Simulation summary

[GGA-PBEsol] empty V site on the Si-terminated C40 VSi2(10-12) surface, bulk-terminated, minimum-surface-energy termination (remark: the same calculation in r2SCAN missed its lab check on pure metals' adatoms; its lowest form is Si vacancy plus Si on V's site; a lower path may exist; uses lower magnetic states in which it wasn't relaxed; this ideal face wouldn't be stable in equilibrium): E_saddle (⊥ [010], relative to the unreconstructed defect) = 3.41 eV